Computed values

According to DFT (r2SCAN), CuSi2P3 (Cc, #9) has a shortest Si–P bond length of 2.21 angstrom and a shortest Cu–P bond length of 2.25 angstrom.

According to hybrid DFT (HSE06), a selenium monovacancy (V_Se) in CsAsSe2 (Pbca, #61) (Wyckoff 8c, x = 0.14, y = 0.03, z = 0.42) (remark: further charges may be stable) has a trap level Et − Ev (+/0) of 0.60 eV and a trap depth Ec − Et (+/0) of 1.40 eV.

According to hybrid DFT (HSE06), an oxygen-for-bismuth substitution (O_Bi) in Mg3BiN (Pm-3m, #221) has a trap level Et − Ev (+/0) of 1.04 eV, a trap depth Ec − Et (+/0) of 0.23 eV, a trap level Et − Ev (0/−) of 1.25 eV and a trap depth Ec − Et (0/−) of 0.01 eV.

According to r2SCAN with HSE06 band edges, a lithium interstitial (Li_i) in orthorhombic yttrium trifluoride (growth conditions most conducive to defect formation) (remark: further charges may be stable) has a formation energy at the VBM for charge state +1 of -6.73 eV and a formation energy at the VBM for charge state 0 of 2.32 eV.

At the r2SCAN+rVV10 with HSE06 band edges level, a cobalt-for-magnesium substitution (Co_Mg) in Mg2Cd2Te3Se (C2, #5) shows a zero-phonon line for hole capture in charge state -1 of 1.97 eV, an E_rel (h⁺ capture at q = -1) of 0.19 eV, an average vibrational quantum for hole capture by a center of charge -1 of 19 meV, a lower limit of the Huang-Rhys parameter for hole capture at q = -1 of 10.1, a classical hole capture barrier from the configuration coordinate diagram (initial charge -1) of 4.19 eV and a PL peak position for radiative hole capture by the -1 charge state of 1.78 eV.

At the hybrid DFT (HSE06) level, the (110) α-MnMoO4-type chromium orthovanadate surface (terminated by O over O and Cr, from the bulk band edges) shows a VBM depth below vacuum of 7.5 eV.

According to DFT (r2SCAN), the (110) face of milotaite (PdSbSe) (terminated by Se over Pd2SbSe) has an isotropic surface stress f (tensile positive) of 1.5 N/m.

At the hybrid DFT (HSE06) level, Al on Si's site next to interstitial O in 4H-SiC (P63mc) shows a pairing energy (isolated defects minus complex) for Fermi level at the valence band maximum of 1.40 eV, a pairing energy (isolated defects minus complex) for Fermi level in the middle of the gap of 0.19 eV, a pairing energy (isolated defects minus complex) for Fermi level at the conduction band minimum of -0.69 eV and a pairing energy (isolated defects minus complex) for neutral defects of 1.46 eV.

At the hybrid DFT (HSE06) level, S on O's site next to interstitial H in beta-Ga2O3 (C2/m) shows a trap level Et − Ev (3+/+) of 1.29 eV and a trap depth Ec − Et (3+/+) of 2.90 eV.

According to DFT (r2SCAN), a small hole polaron in BaMg3TiN4 (Cm, #8) has a polaron binding energy of 0.18 eV, a level position above the VBM of 0.70 eV and a lattice deformation energy of 0.52 eV.

According to r2SCAN+U, the (100) FeVMoO7 surface (P-1, #2) (terminated by O over O and Fe, from the bulk band edges) has a CBM depth below vacuum of 5.3 eV.

At the DFT (r2SCAN) level, the (112) CuAu-I Ga0.5Al0.5As surface (terminated by GaAlAs2 over GaAlAs2) shows a surface energy γ of 0.8 J/m^2.

According to hybrid DFT (HSE06), the (01-11) hexagonal yttrium oxysulphide surface (P-3m1, #164) (terminated by O over Y, from the bulk band edges) has a VBM depth below vacuum of 6.0 eV.

According to DFT (r2SCAN), the (001) RbEr2Cu3S5 surface (Cmcm, #63) (terminated by S over Er, from the bulk band edges) (remark: 4f levels left out) has a CBM depth below vacuum of 2.6 eV.

At the DFT (r2SCAN) level, a zinc-for-yttrium substitution (Zn_Y) in cubic yttria (Ia-3, #206) (remark: some electrons of Zn_Y(-3) may be the host's own) shows a trap level Et − Ev (−/3−) of 4.60 eV.

According to r2SCAN+rVV10, boron disulfide (P2_1/c, #14) has a heat of formation of -0.4 eV atom⁻¹.

According to r2SCAN+rVV10, the (110) Hg2BeTe3 surface (Cmc2_1, #36) (terminated by HgBeTe over Te and, on the other side, terminated by Te over Hg) has an average surface energy of 0.30 J/m^2 and an average isotropic surface stress (positive = tensile) of 0.3 N/m.

According to DFT (r2SCAN), the (100) ZrCuSiAs-type LaZnAsO surface (terminated by LaZnAsO over LaZnAsO) has an isotropic surface stress f (tensile positive) of 0.3 N/m.

According to DFT (r2SCAN), the (010) Ti3InN surface (Cmmm, #65) (terminated by 2 Ti over Ti) has a vacuum work function of 4.0 eV.

According to r2SCAN+rVV10, the (101) BaInP surface (Pnma, #62) (terminated by BaP over Ba) has a vacuum work function of 2.8 eV.

At the r2SCAN+rVV10 level, the (10-17) BiSiTe3 surface (R-3, #148) (terminated by Te over Te (out of SiTe), Si (out of SiTe), BiTe and Te, from the bulk band edges) shows a CBM depth below vacuum of 4.0 eV.

According to hybrid DFT (HSE06), the (011) BaDy2NiO5 surface (Immm, #71) (terminated by a half layer of Ba over O, from the bulk band edges) (remark: 4f levels left out) has a CBM depth below vacuum of -0.1 eV.

According to hybrid DFT (HSE06), H migration by the interstitial mechanism in GaAs (F-43m) (zinc-blende, charge +1) has a ΔEm for 3D migration of 0.69 eV.

At the DD-RSH-CAM level, a gallium-on-calcium antisite defect (Ga_Ca) in calcium gallate (Pna2_1, #33) (at (0.18, 0.49, 0.05), Wyckoff 4a) (remark: further charges may be stable) shows a trap level Et − Ev (+/−) of 5.68 eV and a trap depth Ec − Et (+/−) of 1.06 eV.